Calculated properties

crystal	system	theory	remark	bulk-to-segregation-site energy difference for the solute, substitutional in bulk IrAl as reference (negative = exothermic segregation) [eV]
Cu substituting for Al at the Σ3 (111)[1-10] symmetric tilt grain boundary in CsCl-type IrAl	substituting on the most open Al site, one solute atom per 0.62 nm²	r2SCAN	not checked against measurements	0.76